DFT results

formula & space group & functional & heat of formation [eV per atom] \\
\hline
Cu$_2$Cr$_6$B$_4$O$_{17}$ & Cm & PBE+U & -2.30 \\